DFT results

Task: estimate the r2SCAN result for an O vacancy with added 2 H near the interface of amorphous La2O3 on amorphous SiO2 (6.0 Å into the amorphous SiO2 from interface 1) (remark: one site in one model; the passivant doesn't stay bonded at the defect; includes a wider rearrangement of the stack; an unsure charge correction; the same calculation in HSE06 missed its lab check).
Answer: transition level above valence band of amorphous La2O3 (+4/0) 0.11 eV